{"formula": "CrNi3", "sg": "I4/mmm", "xc": "r2SCAN", "cell volume per atom [Å³ per atom]": 11}
{"formula": "ZrAu7", "sg": "Fm-3m", "xc": "r2SCAN", "cell volume per atom [Å³ per atom]": 18}
{"formula": "V2NbCo3", "sg": "P4/mmm", "xc": "SevenNet-0 (machine-learned potential)", "remark": "doubtful: it relaxed to a cell whose proportions differ from the given one's by over 8%", "cell volume per atom [Å³ per atom]": 13}
{"formula": "Lu3CuGeS7", "sg": "P6_3", "case": "P = 7.5 GPa", "xc": "PBEsol", "cell volume per atom [Å³ per atom]": 17}
{"formula": "Mg5Zn", "sg": "Amm2", "case": "+3% biaxial strain in the (100) plane", "xc": "r2SCAN", "cell volume per atom [Å³ per atom]": 22}
{"formula": "K5AgO2Te", "sg": "P4/mmm", "xc": "r2SCAN", "cell volume per atom [Å³ per atom]": 30}
{"formula": "ZnTl3AsSe4", "sg": "P1", "xc": "r2SCAN", "cell volume per atom [Å³ per atom]": 29}
{"formula": "TiMo2TaS8", "sg": "P-6m2", "case": "under uniaxial strain of +1.6% in the [1-100] direction", "xc": "rev-vdW-DF2", "cell volume per atom [Å³ per atom]": 19}